First-principles data

D019 Ni3In, pressurized to 4 GPa by HSE → magnetization M 0.42 μB per atom
Zr2CoAs2 [P63/mmc] by r²SCAN → magnetization M 0.18 μB per atom